{"compound": "Eu3Ag2", "space_group": "P4/mbm", "method": "r²SCAN", "volume dependence of the magnetic moment, ∂ln m/∂ln V": -0.01, "bulk modulus [GPa]": 30.9}
{"compound": "Eu2O2(SO4)", "space_group": "C2/c", "method": "r²SCAN", "volume dependence of the magnetic moment, ∂ln m/∂ln V": 0.16, "bulk modulus [GPa]": 118}
{"compound": "Cu2NiS3", "space_group": "Cc", "method": "r²SCAN", "volume dependence of the magnetic moment, ∂ln m/∂ln V": 2.92, "bulk modulus [GPa]": 89.6}
{"compound": "Co2AlSi", "space_group": "Fm-3m", "method": "r²SCAN", "volume dependence of the magnetic moment, ∂ln m/∂ln V": 1.08, "bulk modulus [GPa]": 220}
{"compound": "V3MoMn2", "space_group": "P4/mmm", "method": "r²SCAN", "volume dependence of the magnetic moment, ∂ln m/∂ln V": 2.07, "bulk modulus [GPa]": 124}
{"compound": "La2MnSb4", "space_group": "P-4m2", "method": "r2SCAN+rVV10", "volume dependence of the magnetic moment, ∂ln m/∂ln V": 0.26, "bulk modulus [GPa]": 57.4}
{"compound": "tetragonal diiron boride", "method": "r²SCAN", "volume dependence of the magnetic moment, ∂ln m/∂ln V": 0.83, "bulk modulus [GPa]": 230, "experimental value": "bulk modulus = 164 GPa"}
{"compound": "Ni5RhPt4", "space_group": "P4/mmm", "method": "r²SCAN", "volume dependence of the magnetic moment, ∂ln m/∂ln V": 0.96, "bulk modulus [GPa]": 232}
{"compound": "MgFe3Rh4", "space_group": "R-3m", "method": "r²SCAN", "volume dependence of the magnetic moment, ∂ln m/∂ln V": 0.28, "bulk modulus [GPa]": 190}
{"compound": "BaIr2Zn", "space_group": "R3m", "method": "r²SCAN", "volume dependence of the magnetic moment, ∂ln m/∂ln V": 1.68, "bulk modulus [GPa]": 81.6}
{"compound": "Ni2VS4", "space_group": "Imma", "method": "r²SCAN", "volume dependence of the magnetic moment, ∂ln m/∂ln V": 3.03, "bulk modulus [GPa]": 84.1}
{"compound": "EuSi", "space_group": "Cmcm", "method": "r²SCAN", "volume dependence of the magnetic moment, ∂ln m/∂ln V": 0.02, "bulk modulus [GPa]": 54.0}
{"compound": "Zr13Fe2", "space_group": "P-1", "method": "r²SCAN", "volume dependence of the magnetic moment, ∂ln m/∂ln V": 3.79, "bulk modulus [GPa]": 92.4}
{"compound": "HfMnB4", "space_group": "P6/mmm", "method": "r²SCAN", "volume dependence of the magnetic moment, ∂ln m/∂ln V": 1.22, "bulk modulus [GPa]": 221}
{"compound": "Ti2V2Mo3", "space_group": "C2/m", "method": "r²SCAN", "volume dependence of the magnetic moment, ∂ln m/∂ln V": 6.17, "bulk modulus [GPa]": 165}
{"compound": "MgCrB4", "space_group": "P6/mmm", "method": "r²SCAN", "volume dependence of the magnetic moment, ∂ln m/∂ln V": 1.57, "bulk modulus [GPa]": 170}